Computed values

Crystal & Symmetry & System & experimental value & Theory & Remark & Result \\
\hline
RhFeNi2O6 & R3 & - & - & r²SCAN+rVV10 & - & largest spin moment on one atom 3.864 μB \\
Br$_{4}$ITl$_{5}$ (110) surface & I4/mmm, #139 & 6.6 Å film & - & HSE06 hybrid DFT & - & calculated smallest direct gap 3.511 eV \\
Sr2NiGe & R3m & (11-20) surface, 8.4 Å film & - & MACE-MPA-0 (machine-learned potential) & - & surface energy 0.58 J/m² \\
Rb$_{4}$SSe & P4/mmm, #123 & neutral antisite S on the Se sublattice (SSe), 48-atom cell & - & r²SCAN+rVV10 & - & calculated widest gap near the Fermi level 2.177 eV; calculated gap between filled and empty levels 2.177 eV \\
rutile germanium(IV) oxide & P4$_{2}$/mnm, #136 & Ge-site Pb (PbGe), 1 in 8 & undoped GeO2 (rutile, P42/mnm): band gap 4.68 eV & DFT (PBEsol) & - & calculated widest gap near the Fermi level 0.889 eV; calculated gap between filled and empty levels 0.889 eV \\
ZrNbSe4 & P2/m & sheet, 2 layers & - & DFT-LDA & - & density of states within about 0.2 eV of the Fermi level 0.469 states/eV per atom \\
Co$_{3}$Pd (100) surface & I4/mmm, #139 & 7.2 Å film & - & HISS & doubtful: the run may have ended in a false, metastable or unconverged electronic or spin state & work function 4.36 eV \\
HgMgS$_{4}$Zn$_{2}$ & R3m, #160 & S-site I (IS) (next to 1 Hg and 3 Mg), 1 in 16 & - & HSE06 hybrid DFT & doubtful & net spin moment of the cell 0.259 μB; largest spin moment on one atom 0.021 μB \\
chalcopyrite silver selenogallate & - & Ga-site Cu (CuGa), 1 in 8 & - & r²SCAN+D4 & doubtful: the moment doesn't fit the electron count, so bands are partly filled on this k-mesh & net spin moment of the cell 1.192 μB; largest spin moment on one atom 0.206 μB \\
Ir$_{2}$LaO$_{6}$ & P$\bar{3}$1m, #162 & neutral missing Ir atom (VIr), 27-atom cell & - & DFT (PBEsol) & - & density of states within about 0.4 eV of the Fermi level 0.729 states/eV per atom; net spin moment of the cell 0.000 μB; largest spin moment on one atom 0.000 μB \\
CaO$_{4}$Ti$_{2}$ & Cmcm, #63 & Ti-site Re (ReTi), 1 in 12 & - & r2SCAN meta-GGA & - & substitution energy 5.42 eV \\
uranium dialuminide (UAl$_{2}$) & Fd$\bar{3}$m, #227 & U-site Lu (LuU), 1 in 8 & - & MACE-MPA-0 (machine-learned potential) & - & substitution energy -0.85 eV \\
Al4Si & I4/m & (001) surface, 14.1 Å film & - & r2SCAN meta-GGA & - & density of states within about 0.2 eV of the Fermi level 0.376 states/eV per atom \\
AuGe$_{5}$Y$_{8}$ & I$\bar{4}$, #82 & neutral antisite Au on the Ge sublattice (AuGe) (site 1 of 2), 28-atom cell & - & r2SCAN meta-GGA & - & mean outward shift of the defect site's first shell of neighbours 0.038 Å; largest shift of a host atom 0.053 Å \\
AgSb & P21/m & - & - & r²SCAN-L & - & density of states within about 0.4 eV of the Fermi level 0.449 states/eV per atom \\
cubic zirconium(III) nitride & - & neutral H interstitial (H$_{\mathrm{i}}$), 32-atom cell & - & SCAN & - & density of states within about 0.4 eV of the Fermi level 0.299 states/eV per atom \\
PdIn & Pm-3m & Mo substituting for In, 1 in 16 & - & PBEsol+DMFT & - & largest lasting moment of a d shell in the paramagnet 2.671 μB; largest instantaneous moment of a d shell 3.101 μB \\
titanium monoboride (TiB) & Cmcm, #63 & (100) slab, 8.1 Å film & - & DFT (PBEsol) & - & density of states within about 0.2 eV of the Fermi level 0.587 states/eV per atom \\
ScHf4In5 & P4/mmm & neutral N interstitial, 40-atom cell & - & r2SCAN meta-GGA & - & largest shift of a host atom 0.232 Å \\
CsNaS$_{2}$Zn & - & (001) film, about 8 Å thick (on the ordered crystal's own axes) & - & PBEsol+D3(BJ) & - & calculated band gap 2.08 eV \\
As$_{3}$Cs$_{2}$Mg$_{2}$P$_{3}$Zn$_{6}$ & C2, #5 & - & - & r2SCAN meta-GGA & - & mean electron effective mass 0.24 electron masses \\
ScAl2B3N6 & Cm & neutral B interstitial, 36-atom cell, from the pure elements & - & PET-OMat-S (machine-learned potential) & doubtful: the cells may differ in a second way, such as a distortion that only some of them made, so their differences needn't come from the stated change & formation energy 0.09 eV \\
calcium dioxide (CaO$_{2}$) & Immm, #71 & (001) slab, 13.7 Å film & - & HSE06 hybrid DFT & - & electron affinity 0.77 eV \\
Rb2CdZn2S4 & C2/m & (010) surface, 5.8 Å film & - & HSE06 hybrid DFT & - & ionization potential 4.20 eV \\